Within HSE06, As on S's site in NbS3-I (P-1) (site 2i at 0.04 0.13 0.84) is found to have a donor level (+/0) above E_v of 0.45 eV, a donor level (+/0) below E_c of 0.64 eV, an acceptor level (0/-) above E_v of 0.94 eV and an acceptor level (0/-) below E_c of 0.15 eV.

A N dopant on a Ge site (NGe) in Ca3Ge4 (No. 176) (site 12i at 0.09 0.35 0.1) was studied in DD-RSH-CAM, where its donor level (+/0) above E_v equals 0.58 eV and its donor level (+/0) below E_c equals 0.01 eV.

Within HSE06, Al vacancy in Cu2Al2Te3S (C2) (remark: further charges may be stable) is found to have a double acceptor level (-/2-) above E_v of 0.75 eV, a double acceptor level (-/2-) below E_c of 1.31 eV, a triple acceptor level (2-/3-) above E_v of 1.24 eV and a triple acceptor level (2-/3-) below E_c of 0.82 eV.

A Se vacancy (VSe) in Ca2SiSe4 (No. 62) (site 8d at 0.17 0.54 0.26) was studied in DD-RSH-CAM (remark: further charges may be stable), where its double donor level (2+/+) above E_v equals 1.64 eV, its double donor level (2+/+) below E_c equals 2.57 eV, its donor level (+/0) above E_v equals 1.89 eV and its donor level (+/0) below E_c equals 2.32 eV.

Within HSE06, Sr on In's site in Sr3In2P4 (Pnnm) is found to have an acceptor level (0/-) above E_v of 0.02 eV and an acceptor level (0/-) below E_c of 1.31 eV.

Within r²SCAN with HSE06 band edges, antisite Zn on the Ag sublattice (ZnAg) in AgZn2GaO4 (No. 121) (remark: further charges may be stable) is found to have a donor level (+/0) above E_v of 1.62 eV and a donor level (+/0) below E_c of 0.03 eV.

Interstitial Cr in Dy2O3 (Ia-3) was studied in r²SCAN with HSE06 band edges (remark: further charges may be stable; 4f levels left out), where its donor level (+/0) above E_v equals 4.67 eV and its donor level (+/0) below E_c equals 0.82 eV.

A Ge vacancy (VGe) in Ge3F8 (No. 14) was studied in HSE06, where its transition level (0/2-) above E_v equals 2.30 eV and its transition level (0/2-) below E_c equals 3.58 eV.

A N dopant on an O site next to H in an interstitial position (N_O–H_i) in β-Ga2O3 (No. 12) was studied in PBE0 (remark: N_O–H_i(+5) may not be converged), where its transition level (5+/3+) above E_v equals 1.09 eV.

Within r2SCAN, H in an interstitial position next to H in an interstitial position (H_i–H_i) in romarchite (SnO) is found to have a transition level (2+/0) above E_v of -0.27 eV.

A Li dopant on a Sr site (LiSr) in SrMg2S3 (No. 164) was studied in HSE06, where its transition level (+/-) above E_v equals 0.67 eV and its transition level (+/-) below E_c equals 2.87 eV.

A Fe dopant on a Nb site (FeNb) in ferroelectric LiNbO3 (No. 161) was studied in r²SCAN with HSE06 band edges (remark: further charges may be stable), where its transition level (3+/0) above E_v equals 1.22 eV, its transition level (3+/0) below E_c equals 3.81 eV, its transition level (0/2-) above E_v equals 2.23 eV, its transition level (0/2-) below E_c equals 2.80 eV, its triple acceptor level (2-/3-) above E_v equals 4.20 eV and its triple acceptor level (2-/3-) below E_c equals 0.83 eV.

Within HSE06, Ca on Zr's site next to Ge on Zr's site in monoclinic ZrO2 (P21/c) is found to have a transition level (2-/4-) above E_v of 4.14 eV and a transition level (2-/4-) below E_c of 1.06 eV.

Within HSE06, P on Si's site in Na2CaZrSi2O7F2 (P21/c) (site 4e at 0.1 0.12 0.67) is found to have a transition level (+/-) above E_v of 5.15 eV and a transition level (+/-) below E_c of 1.58 eV.

Within HSE06, a Si dopant on an Al site (SiAl) in InAlN2 (No. 33) is found to have a donor level (+/0) above E_v of 2.75 eV and a donor level (+/0) below E_c of 0.03 eV.

Co on Cd's site in CdS (P63mc) (site 2a at 0 0 0) was studied in r²SCAN+rVV10 with HSE06 band edges (remark: further charges may be stable), where its donor level (+/0) above E_v equals 0.20 eV and its donor level (+/0) below E_c equals 1.98 eV.